First-principles data

[HISS] B on C's site with added H near the SiO2/4H-SiC(11-20) interface, Δz = 2.2 Å into 4H-SiC from interface 1 (remark: one site in one model; the same calculation in HSE06 missed its lab check): transition level above valence band of 4H-SiC (0/-1) = 3.54 eV